DFT results

Task: estimate the r2SCAN result for orthorhombic La3GaTe6 (Cmc21, No. 36).
Answer: formation energy -1.49 eV atom⁻¹

Q: What does r2SCAN give for monoclinic SrBi7Cu7RuO8Se8 (Pm, No. 6)?
A: The formation energy is -0.82 eV atom⁻¹.

Q: What does r2SCAN give for orthorhombic TbAgSe2 (Pnma, No. 62)?
A: The formation energy is -1.43 eV atom⁻¹.

Task: estimate the r2SCAN+rVV10 result for orthorhombic Na2Zn7Sn2As8 (Pmmn, No. 59).
Answer: formation energy -0.32 eV atom⁻¹